Calculated properties

Crystal	Symmetry	Case	Theory	Remark	Result
Mn3Co	P4/mmm, no. 123	-	r2SCAN meta-GGA	doubtful	electronic density of states near the Fermi level (within about 0.4 eV) 0.432 states/eV per atom; spin polarisation of the electronic states near the Fermi level 13.74 %; largest local magnetic moment (spin contribution) 3.733 μB
ScZr4	C2/m, no. 12	neutral Zr interstitial, 30-atom supercell	HSE06 hybrid DFT	-	electronic density of states near the Fermi level (within about 0.4 eV) 1.007 states/eV per atom
Ti5Ge3	P6_3/mcm, no. 193	Au at the Ti position (15-fold site), 1 out of 20	r2SCAN meta-GGA	-	electronic density of states near the Fermi level (within about 0.4 eV) 0.667 states/eV per atom
Ti3NbN4	Pm-3m, no. 221	-	r²SCAN-L	-	electronic density of states near the Fermi level (within about 0.4 eV) 0.463 states/eV per atom
TaB2	P-3m1, no. 164	Ni at the Ta position, 1 out of 18	r2SCAN meta-GGA	-	electronic density of states near the Fermi level (within about 0.4 eV) 0.261 states/eV per atom
D022 NbPd3	I4/mmm	-	r²SCAN+SOC	-	electronic density of states near the Fermi level (within about 0.4 eV) 0.477 states/eV per atom
Ni2SnSb	Pmmn, no. 59	As at the Sb position, 1 out of 8	r2SCAN meta-GGA	-	electronic density of states near the Fermi level (within about 0.4 eV) 0.474 states/eV per atom
MnRu2Sb	Fm-3m, no. 225	Sc at the Mn position, 1 out of 8	DFT (PBEsol)	-	electronic density of states near the Fermi level (within about 0.4 eV) 0.505 states/eV per atom; spin polarisation of the electronic states near the Fermi level 88.32 %; total magnetization of the cell 28.09 μB; largest local magnetic moment (spin contribution) 3.505 μB
PdCu5Zn6	Cmmm	-	HLE17	-	electronic density of states near the Fermi level (within about 0.4 eV) 0.255 states/eV per atom
Y8P3S4	C2/m, no. 12	neutral Y vacancy (next to 3 P and 3 S), 30-atom supercell	r²SCAN+SOC	-	electronic density of states near the Fermi level (within about 0.4 eV) 0.335 states/eV per atom
TiNb2Sn	P42/mmc	Zr substituting for Nb, 1 in 16	DFT (PBEsol)	-	electronic density of states near the Fermi level (within about 0.4 eV) 1.242 states/eV per atom
HfZrTi3N5	I4mm, no. 107	-	BEEF-vdW	-	electronic density of states near the Fermi level (within about 0.4 eV) 0.428 states/eV per atom
YSi2	P6/mmm, no. 191	Mg at the Y position, 1 out of 8	DFT (PBEsol)	-	electronic density of states near the Fermi level (within about 0.4 eV) 0.494 states/eV per atom
CoNi2Cu3	Pm, no. 6	-	r2SCAN meta-GGA	-	electronic density of states near the Fermi level (within about 0.4 eV) 0.717 states/eV per atom; spin polarisation of the electronic states near the Fermi level -54.60 %; largest local magnetic moment (spin contribution) 1.971 μB
CaAu2Al	Cmcm, no. 63	-	mBEEF	-	electronic density of states near the Fermi level (within about 0.4 eV) 0.352 states/eV per atom
NbRh	P4/mmm	V substituting for Nb, 1 in 16	HISS	-	electronic density of states near the Fermi level (within about 0.4 eV) 0.619 states/eV per atom
Co2SnGe	P2_1/c, no. 14	-	HSE06 hybrid DFT	-	electronic density of states near the Fermi level (within about 0.4 eV) 0.434 states/eV per atom
MoCuAl10	P-1, no. 2	neutral Al vacancy (next to 9 Al and 3 Cu), 36-atom supercell	vdW-DF2	-	electronic density of states near the Fermi level (within about 0.4 eV) 0.478 states/eV per atom
CrSnO4	I-4m2, no. 119	neutral Sn vacancy, 30-atom supercell	HSE06 hybrid DFT	-	electronic density of states near the Fermi level (within about 0.4 eV) 0.013 states/eV per atom; total magnetization of the cell 6 μB; largest local magnetic moment (spin contribution) 2.034 μB
Pt2NiAl3	P-4m2, no. 115	-	HSE06 hybrid DFT	-	electronic density of states near the Fermi level (within about 0.4 eV) 0.368 states/eV per atom
Pd5SnSe	P4/mmm, no. 123	neutral Pd vacancy (12-fold site), 28-atom supercell	HSE06 hybrid DFT	-	electronic density of states near the Fermi level (within about 0.4 eV) 0.468 states/eV per atom
SrMnP	P4/nmm, no. 129	-	r2SCAN meta-GGA	-	electronic density of states near the Fermi level (within about 0.4 eV) 0.524 states/eV per atom; spin polarisation of the electronic states near the Fermi level -31.88 %; largest local magnetic moment (spin contribution) 2.144 μB
TaCrGaC	P-6m2, no. 187	-	HSE12	-	electronic density of states near the Fermi level (within about 0.4 eV) 0.249 states/eV per atom; spin polarisation of the electronic states near the Fermi level 42.72 %; largest local magnetic moment (spin contribution) 2.504 μB
Zr2ZnSi	Amm2	neutral Si vacancy, 28-atom cell	r2SCAN meta-GGA	-	electronic density of states near the Fermi level (within about 0.4 eV) 0.704 states/eV per atom
Ag2ZnAlTe4	I-4	In substituting for Al, 1 in 4	r2SCAN meta-GGA	-	electronic density of states near the Fermi level (within about 0.4 eV) 0.509 states/eV per atom
Ba3Pt3Ga	P-1, no. 2	-	HSE06 hybrid DFT	-	electronic density of states near the Fermi level (within about 0.4 eV) 0.377 states/eV per atom
Ta4GaAlC2	P-6m2	-	HISS	-	electronic density of states near the Fermi level (within about 0.4 eV) 0.263 states/eV per atom
HfAuAl	P6_3/mmc, no. 194	neutral Au interstitial, 36-atom supercell	BEEF-vdW	-	electronic density of states near the Fermi level (within about 0.4 eV) 0.583 states/eV per atom
Ir2AuZn4	Cmmm, no. 65	neutral Au vacancy, 28-atom supercell	rMS-RPBEl	-	electronic density of states near the Fermi level (within about 0.4 eV) 0.322 states/eV per atom
Co3Si	P63/mmc	Mo substituting for Co, 1 in 18	HSE06 hybrid DFT	-	electronic density of states near the Fermi level (within about 0.4 eV) 0.468 states/eV per atom
Ca3Cu8Ga3	P-1	-	rMS-RPBEl	-	electronic density of states near the Fermi level (within about 0.4 eV) 0.408 states/eV per atom
La5Si2Te	Fmmm, no. 69	neutral La vacancy (site 2 of 3), 32-atom supercell	DFT-LDA	-	electronic density of states near the Fermi level (within about 0.4 eV) 0.990 states/eV per atom